Simulation summary

## the reaction (CH3)2NNH2* → CH3N(CH2)NH2* + H* on Ru(0001) precovered with 1.9 chd per nm², 1.59 nm² cell, chd: 1,3-cyclohexadiene
r²SCAN+rVV10//rev-vdW-DF2 results
remark: the same calculation in rev-vdW-DF2 missed its lab check on clean surfaces' barriers; the clean surface's cell may differ in width
change in transition-state energy from the clean surface, with both energies relative to the gas: 0.72 eV

## reaction Ir(MeCp)(chd)* → Ir(cyclo[CH2CHCHCHCHCH])(MeCp)* + H* on Ir(111) precovered with 5.6 CO per nm², 1.61 nm² cell, chd: 1,3-cyclohexadiene
RPBE//rev-vdW-DF2 results
remark: it binds differently on the clean surface
change in transition-state energy from the clean surface, with both energies relative to the gas: 0.20 eV